At the hybrid DFT (HSE06) level, Pt3Ag7 (Pmm2) shows a DOS near E_F (about ±0.2 eV) of 0.379 states/eV per atom.
At the DFT (r2SCAN) level, the (001) surface of Ti3Cr2N5 (Immm) (21.9 Å film) shows a DOS near E_F (about ±0.2 eV) of 0.346 states/eV per atom, a spin polarization P close to the Fermi level of -14.58 % and a largest local magnetic moment (spin contribution) of 2.650 Bohr magnetons.
According to SG4, the neutral Si vacancy (site 4 of 10) in GeSi13C2 (Cm) (pure-element reservoirs, 32-atom supercell) (remark: doubtful: it includes the strain energy of another functional's geometry) has a formation energy E_f of 1.33 eV.
According to PBEsol+DMFT, La3RhZn3Sn2 (P-62m) has a maximum dynamically screened moment of a d shell in the paramagnetic state of 0.000 Bohr magnetons, a largest unscreened (instantaneous) d-shell local moment of 1.152 Bohr magnetons and a quasiparticle mass enhancement factor m*/m_b of 1.010.
According to HISS, Ta6PdRhPt4 (I4/mmm) has a DOS near E_F (about ±0.4 eV) of 0.418 states/eV per atom.
According to r2SCAN+D3(BJ)+SOC, the (11-20) face of NbRuGe (P-6m2) (film 8.5 angstroms in thickness) has a surface energy γ of 2.81 J/m2.
According to LDA+U, Sr3Sn2O7 (Cmcm) has a calculated largest energy gap near the Fermi level of 2.276 eV and a calculated occupied-unoccupied gap of 2.276 eV.
According to DFT (r2SCAN), the (100) face of HfZrNb2Si2 (I4mm) (film 5.7 angstroms in thickness) has a DOS near E_F (about ±0.2 eV) of 0.951 states/eV per atom.
At the DFT-PBEsol level, the neutral Ti vacancy in natisite-type Na2TiGeO5 (36-atom host supercell) shows a calculated largest energy gap near the Fermi level of 2.981 eV and a calculated occupied-unoccupied gap of 0.000 eV.
According to DFT (r2SCAN), the (100) face of HfRuPdGa (I-4m2) (film 8.4 angstroms in thickness) has a DOS near E_F (about ±0.2 eV) of 0.522 states/eV per atom.
According to AM05, Sc substituting for Pt in Pt2Al3 (P-3m1) (1 in 18) (remark: doubtful: it includes the strain energy of another functional's geometry) has a substitutional energy of 3.75 eV.
According to MACE-MPA-0 (machine-learned potential), a neutral N-on-Mo antisite in HfMoN2 (P-6m2) (pure-element reservoirs, 32-atom supercell) has a formation energy E_f of 0.17 eV.